Computed values

formula, space group, system, functional, result
Li2CaSi, F-43m, -, LDA, volume per atom 18.4 Å3/atom
α-Pt2Si, -, -1% uniaxial strain along [001], PBEsol, "resistivity–mean free path product in the basal plane 17.06 10⁻¹⁶ Ω m²; ρλ along the c-axis 6.191 10⁻¹⁶ Ω m²; elastic strain energy 0.965 meV atom⁻¹; uniaxial stress (+ tensile, − compressive) -1.859 GPa"